Task: estimate the r2SCAN+U result for MnTiO$_4$ [I4$_1$md].
Answer: volume 10 Å³/atom

Task: estimate the DFT-r2SCAN result for the (130) surface of Mn3Pb [Cmcm].
Answer: surface energy 0.8 J/m2